Calculated properties

HSE06@PBE predicts that CdPb3O4 in P4mm has a calculated band gap of 2.39 eV.
PBE predicts that Ca₂PbZrO₆ in Fm-3m (remark: doubtful: it includes the strain energy of another functional's geometry) has an energy of formation of -2.28 eV/atom.
PBEsol predicts that copper silver sulfide (AgCuS) in Cmcm ((100) in-plane biaxial strain of +2.25%) has a longest distance from Ag to its first shell of neighbours of 2.418 Å.
r2SCAN predicts that MoVS2Se2 in P-6m2 has a net moment of 0.15 μB/atom.
LDA predicts that magnesium tin nitride (MgSnN₂) in P3m1 (remark: doubtful) has a shear modulus (Hill average) of 65.55 GPa, a Young's modulus (Hill average) of 167.7 GPa, an elastic constant C11 of 231.9 GPa, an elastic constant C12 of 94.83 GPa, an elastic constant C13 of 66.90 GPa and an elastic constant C33 of 220.9 GPa.
PBEsol predicts that anatase IrO2 in I41/amd has an energy of formation of -0.58 eV/atom. Experiment gives IrO2 (tetragonal, P42/mnm) a formation enthalpy of -249.4 kJ/mol (298 K).
rSCAN predicts that Co₃NiGe₄ in R3 has a density of states within about 0.2 eV of the Fermi level of 0.444 states/eV per atom.
PET-OMAD-S (machine-learned potential) predicts that WAlN in P4/nmm has a volume of 12.1 Å³/atom.
r2SCAN predicts that Cs₃LaBr₆ in Fm-3m has a mean electron mass of 0.46 m_e.
PBE+D3(BJ) gives WZ aluminium arsenide (with the lattice vectors of GaAs) an elastic constant C33 of 147.1 GPa, an elastic constant C44 of 32.25 GPa, a Poisson's ratio (Hill average) of 0.258, a longitudinal speed of sound in a polycrystal of 5.769 km/s, a transverse speed of sound in a polycrystal of 3.294 km/s and an elastic Debye temperature of 382.8 K. In the lab, unstrained AlAs (F-43m) shows a longitudinal speed of sound of 5.7 km/s (approximate, derived from GaAs/AlAs superlattice line frequencies with elastic model, along growth axis, Raman folded acoustic phonons). In the lab, unstrained AlAs (sphalerite, F-43m) shows a Debye temperature of 417 K. In the lab, unstrained AlAs (zincblende, F-43m) shows a Poisson's ratio of 0.3.
revTPSS predicts that KLaZr₂O₆ in I-42m (+1.6% (001) biaxial strain, out-of-plane dimension fixed) has a hole mass (harmonic mean over directions) of 1.352 m_e.
rSCAN predicts that InBSb₂ in R3m (remark: doubtful: it includes the strain energy of another functional's geometry) has an energy of formation of 0.37 eV/atom.
HSE06 predicts that a 2D sheet of SnGeSb₄Te₈ (uniaxially strained in-plane by +1.6%, normal to a shortest lattice vector, remaining dimensions unchanged) (remark: doubtful: the k-points may have missed a band edge, or a crossing of bands) has an ionization energy of 5.40 eV.
PET-OMat-S (machine-learned potential) gives ZrSi₅C₅Sn in Cm a volume of 13.7 Å³/atom.
revTPSS predicts that SnSi3 in R3m (+3% biaxial strain in the (0001) plane) has a calculated smallest direct gap of 0.233 eV.
rev-vdW-DF2 predicts that AgInClBr in Amm2 has a calculated smallest direct gap of 1.796 eV.